Simulation summary

LDA run on BaMgCu [P4/nmm, tetragonal], (001) plane strained biaxially by +1% finished: calculated E_gap = 0.0 eV
HSE06 run on AgScSiSe4 [I-4, tetragonal] finished: calculated lowest direct band-gap energy E_dir = 2.715 eV, hole conductivity effective mass (directional harmonic mean) = 1.645 m₀
HSE06 run on PbFBr [P4/nmm, tetragonal] finished: calculated lowest direct band-gap energy E_dir = 3.505 eV
TM run on TaPd7 [I4/mmm], +1.5% biaxial strain in the (110) plane finished: calculated E_gap = 0.0 eV